Benchmark for Mg9Si5 (P63/m)

Lattice constant a: measured: 7.15 Å (β′) | calculated: DFT-r2SCAN 7.142 Å
Lattice constant c: measured: 12.15 Å (β′) | calculated: DFT-r2SCAN 12.29 Å